Crystal; Space group; System; Method; Remark; Isotropic ²⁷Al HFCC [MHz]; ²⁷Al anisotropic hyperfine constant b (A∥ = a + 2b) [MHz]
wurtzite AlN; P63mc; Hf on Al's site next to a vacancy of N, charge 0, spin 1, about Cs symmetry, nucleus: Al with 4 N at 1.89 to 1.93 Å, 4.82 Å from the atom with the most spin; r2SCAN on HSE06 geometries; the isotropic part lacks core polarization; 6.77; 0.65
sapphire (Al2O3); -; fluorine substitutional on oxygen complexed with a carbon substitutional on oxygen, charge 0, spin 1/2, about C1 symmetry, nucleus: Al with 4 O at 1.82 to 2.08 Å and 1 C at 1.97 Å, 1.97 Å from the atom with the most spin; DD-PBE0 on HSE06 geometries; the isotropic part lacks core polarization; 71.2; 9.00
quartz (SiO2); P3221; tin substitutional on silicon complexed with an aluminum substitutional on silicon, charge 0, spin 1/2, about C1 symmetry, nucleus: Al with 4 O at 1.69 to 1.82 Å, part of the defect, 1.82 Å from the atom with the most spin; DD-PBE0 on HSE06 geometries; "HSE06, which gave the structure, may spread the hole too far; the isotropic part lacks core polarization"; -24.7; 1.16